{"compound": "ZrTi2VO8", "space_group": "Cm", "method": "PET-OMat-S+D3(BJ) (machine-learned potential)", "bulk modulus [GPa]": 161}
{"compound": "SrGa2", "space_group": "P6/mmm", "method": "PET-MAD-S 1.6 (machine-learned potential)", "bulk modulus [GPa]": 47}
{"compound": "AlIn2GaO6", "space_group": "R3", "method": "SevenNet-l3i5 (machine-learned potential)", "bulk modulus [GPa]": 162}
{"compound": "Ge", "space_group": "P43212", "method": "LDA", "bulk modulus [GPa]": 65, "expt.": "bulk modulus = 76 GPa (Ge-III, st12, pressure derivative fixed at 5, compression)"}
{"compound": "AuInSn2", "space_group": "P-3m1, #164", "method": "PET-OMat-S (machine-learned potential)", "bulk modulus [GPa]": 29}
{"compound": "Hf3Nb2Al3", "space_group": "P63/mcm, #193", "method": "PET-OMAD-S (machine-learned potential)", "bulk modulus [GPa]": 119}
{"compound": "nickel monoxide", "space_group": "Fm-3m, #225", "method": "PET-MAD-S 1.6 (machine-learned potential)", "bulk modulus [GPa]": 225, "expt.": "bulk modulus = 195 GPa (bunsenite, periclase group, adiabatic, from compression data, Birch-Murnaghan fit)"}
{"compound": "MnFeNi6", "space_group": "P4/mmm, #123", "method": "MACE-MPA-0 (machine-learned potential)", "bulk modulus [GPa]": 197}
{"compound": "Cu", "space_group": "Fm-3m", "method": "PBEsol", "bulk modulus [GPa]": 164, "expt.": "bulk modulus = 140 GPa (293 K, soft)"}
{"compound": "SiC", "space_group": "P3m1", "method": "non-SCC DFTB (tight binding)", "bulk modulus [GPa]": 197, "expt.": "SiC (phase not stated): bulk modulus = 227 GPa"}
{"compound": "PtCoSi", "space_group": "F-43m", "method": "PBEsol", "bulk modulus [GPa]": 222}
{"compound": "wurtzite aluminum nitride", "method": "LDA", "bulk modulus [GPa]": 211, "expt.": "bulk modulus = 207.9 GPa (hexagonal)"}